DFT results

formula	space group	case	theory	result	lab value
La8As4Sb3P	I4/mmm	uniaxially strained by +3% along [001]	PBE0	calculated smallest direct gap 0.426 eV	-
C18H14O2Se2	P-1	pressurized to 2 GPa	HSEsol	calculated smallest direct gap 1.341 eV	-
hexagonal diamond silicon	-	under +2.25% shear between [0001] and [1-100]	HSE06 hybrid DFT	calculated smallest direct gap 1.658 eV; hole mass (harmonic mean over directions) 0.258 m_e; energy relative to the unstrained cell 1.716 meV/atom; shear stress 1.215 GPa	unstrained Si (Fd-3m): smallest direct gap = 3.4 eV (298 K, at Γ); unstrained Si (phase not stated): hole mass = 0.16 m_e (lowest hole mass)
MgZn3Se4	P-4m2	in the unit cell of CdZn3Se4	DFT-LDA	calculated smallest direct gap 1.269 eV	-
LiCdInSe3	Cm	+2% isotropic strain within the (010) plane	r2SCAN meta-GGA	calculated smallest direct gap 1.440 eV	-
Al6Si5	R-3c	in the unit cell of Al6Ge5	HSE12	calculated smallest direct gap 1.351 eV	-
C6Br6	P21/c	in the unit cell of C6I6	HSE06+D3	calculated smallest direct gap 3.820 eV	-
C12H8AuN5O3	C2	-	HISS	calculated smallest direct gap 2.815 eV; hole mass (harmonic mean over directions) 1.463 m_e	-